Simulation summary

HSE06 run on Na3OCl in Pm-3m, (100) surface, ending in Na2O over NaCl, from the bulk band edges finished: electron affinity (EA) = 1.47 eV
r2SCAN+U run on NiInGaF6 in P312, (11-22) surface, ending in F over NiInGaF4, from the bulk band edges finished: electron affinity (EA) = 3.05 eV
HSE06 run on BaZn₃(BO₃)₂F₂ in P3̄, (0001) facet, Zn-terminated, with BO₃ beneath, from the bulk band edges finished: electron affinity (EA) = 1.37 eV
r2SCAN run on K3Ta2AsS11 in Cc, (110) surface, ending in 2 S over K, from the bulk band edges finished: electron affinity (EA) = 3.72 eV
HSE06 run on CsB₉H₁₄ in P1̄, (100) facet, terminated by H (out of CsH), with a half-occupied layer of H, a half-occupied layer of H, Cs (out of CsH) and B beneath, from the bulk band edges finished: electron affinity (EA) = 1.46 eV
r2SCAN+U run on La2TiVO6 in P21/c, (10-1) surface, ending in O over O and O, from the bulk band edges finished: electron affinity (EA) = 2.19 eV
HSE06 run on Sr6YMn(BO3)6 in P-1, (3-10) surface, ending in 2 O over O, from the bulk band edges finished: electron affinity (EA) = 2.92 eV
HSE06 run on CaY₂Se₂S₂ in P2/m, (111) facet, S-terminated, with CaY₂Se₂ beneath, from the bulk band edges finished: electron affinity (EA) = 3.41 eV
HSE06 run on K₂NaGaP₂ in Ibam, (011) facet, P-terminated, with K beneath, from the bulk band edges finished: electron affinity (EA) = 1.93 eV
r2SCAN run on Sc₂VO₄(AsO₄) in I4̄m2, (110) facet, terminated by 2 O, with ScV beneath, from the bulk band edges finished: electron affinity (EA) = 4.81 eV
r2SCAN+rVV10 run on C₈H₁₂Cu₂O₈P₂ in P2₁/c, (011) facet, terminated by H (out of HO), with H (out of CH₂O₃), O, a half-occupied layer of H, 3 H, Cu, H, CHO₃ (out of CH₂O₃), O (out of HO) and CuC beneath, from the bulk band edges finished: electron affinity (EA) = 4.12 eV
HSE06 run on Mg5ZnO6 in C2/m, (10-1) surface, ending in Mg5ZnO6 over Mg5ZnO6, from the bulk band edges finished: electron affinity (EA) = 0.41 eV
r2SCAN run on Sr2SnO4 in Cmce, (001) surface, ending in half a plane of O over O, from the bulk band edges finished: electron affinity (EA) = 2.68 eV
HSE06 run on half-Heusler TiPtSn in F4̄3m, (100) facet, terminated by a half-occupied layer of Pt, with TiSn beneath, from the bulk band edges finished: electron affinity (EA) = 3.55 eV
HSE06 run on Al2TeS2 in I41md, (100) surface, ending in Al over S and Al2Te2S2, from the bulk band edges finished: electron affinity (EA) = 2.08 eV
r2SCAN+rVV10 run on Ba₈AgBi₅ in I4̄, (110) facet, terminated by a half-occupied layer of Ag, with Ba beneath, from the bulk band edges finished: electron affinity (EA) = 2.51 eV
r2SCAN+rVV10 run on ZnMnAl4Se8 in P-4, (001) surface, ending in half a plane of Al over 2 Se and ZnAl, from the bulk band edges finished: electron affinity (EA) = 4.61 eV
HSE06 run on melilite-type Ba₂ZnGe₂O₇, (101) facet, terminated by O (out of GeO), with Ba, 2 O, Ge (out of GeO) and ZnO beneath, from the bulk band edges finished: electron affinity (EA) = 1.62 eV
r2SCAN run on Hf₂Ru₃Sb₂ in R3m, (101̄1) facet, Sb-terminated, with Ru, Hf, Ru, Sb and Ru beneath, from the bulk band edges finished: electron affinity (EA) = 3.51 eV
HSE06 run on C₁₆H₁₂CdCl₂N₄O₂ in C2/c, (100) facet, H-terminated, with H and C beneath, from the bulk band edges finished: electron affinity (EA) = 2.32 eV
r2SCAN run on LaInWO₆ in P3̄1c, (101̄0) facet, terminated by In (out of InW), with 2 O, 2 O, W (out of InW) and 2 O beneath, from the bulk band edges finished: electron affinity (EA) = 2.90 eV
r2SCAN run on Sr₂RhF₇ in P2₁/c, (102) facet, F-terminated, with 4 F and SrRh beneath, from the bulk band edges finished: electron affinity (EA) = 4.25 eV
HSE06 run on Cs2GeSe4 in C2/m, (001) surface, ending in Se over Cs, from the bulk band edges finished: electron affinity (EA) = 2.42 eV
r2SCAN+rVV10 run on ordered SnSe₀.₇₅S₀.₂₅ in Pm, (102) facet, Se-terminated, with Se and 2 Sn beneath, from the bulk band edges finished: electron affinity (EA) = 4.20 eV
r2SCAN+rVV10 run on BaYAuTeSe₂ in Cmcm, (001) facet, terminated by a half-occupied layer of BaAuTe, with Se beneath, from the bulk band edges finished: electron affinity (EA) = 3.76 eV
HSE06 run on luzonite-type In₀.₂₅Ga₀.₇₅As, (210) facet, terminated by a half-occupied layer of Ga, with As, Ga (out of InGa) and As beneath, from the bulk band edges finished: electron affinity (EA) = 3.99 eV
HSE06 run on SrVHTeO₆ in P2₁/c, (101̄) facet, O-terminated, with O (out of VO), Sr (out of SrO), O (out of SrO), Te, V (out of VO), HO and O beneath, from the bulk band edges finished: electron affinity (EA) = 2.33 eV
HSE06 run on Ag(AsF₆)F in Pnma, (001) facet, terminated by 2 F (out of AsF₂), with F, As (out of AsF₂) and F beneath, from the bulk band edges finished: electron affinity (EA) = 8.19 eV
r2SCAN run on Ca₂MgSi₂O₇ in P2₁/c, (101̄) facet, terminated by a half-occupied layer of O, with Ca, a half-occupied layer of O and Mg beneath, from the bulk band edges finished: electron affinity (EA) = 0.37 eV
HSE06 run on Na₃YBr₆ in P2₁/c, (010) facet, terminated by a half-occupied layer of Br, with a half-occupied layer of Br, Na, Br, NaY, Br, Na, 2 Br, 2 Br and Na beneath, from the bulk band edges finished: electron affinity (EA) = 2.30 eV
r2SCAN+rVV10 run on TlYTe2 in R-3m, (01-12) surface, ending in Te over TlY, from the bulk band edges finished: electron affinity (EA) = 4.11 eV
HSE06 run on C₁₂H₁₂F₄O₈Zn in P1̄, (011̄) facet, terminated by a half-occupied layer of H, with H beneath, from the bulk band edges finished: electron affinity (EA) = 2.29 eV